Crystal & Space group & Case & Theory & Remark & Result \\
\hline
As$_4$P$_3$I$_3$ & - & sheet & GGA-PBE & doubtful & ionization potential 5.33 eV \\
sodium metasilicate (Na$_2$SiO$_3$) & Cmc2$_1$ & Zn atom occupying a Na lattice site, 25% Zn & GGA-PBE & - & computed largest E$_g$ near the Fermi energy 2.506 eV; computed HOMO-LUMO gap 0.000 eV \\
Li3Au & Fm-3m & - & GGA-PBE & - & D(E) averaged from about 0.4 eV below to about 0.4 eV above E$_F$ 0.327 states/eV per atom \\
Ag-Pd-Sn compound Ag$_2$PdSn & Pmmn & (1 0 0) surface plane, 7.0 Å film & GGA-PBEsol & - & D(E) averaged from about 0.2 eV below to about 0.2 eV above E$_F$ 0.408 states/eV per atom \\
Y3ScCu4 & Im-3m & Sr substituting for Sc, 1 in 4 & revPBE & doubtful: it includes the strain energy of another functional's geometry & energy of substitution 0.51 eV \\
CeCu2Ge2 & I4/mmm & Si substituting for Ge, 1 in 10 & PET-OMat-S (machine-learned potential) & - & energy of substitution -0.16 eV \\
nickel thallium sulfide Ni$_2$TlS$_2$ & I4/mmm & (1 0 1) surface plane, 3.6 Å film & LDA & - & D(E) averaged from about 0.2 eV below to about 0.2 eV above E$_F$ 0.621 states/eV per atom \\
zirconium mononitride (ZrN) & I4/mmm & C atom occupying a N lattice site, under -0.75% of biaxial strain in the (001) plane, 12.5% C & GGA-PBEsol & - & D(E) averaged from about 0.4 eV below to about 0.4 eV above E$_F$ 0.311 states/eV per atom \\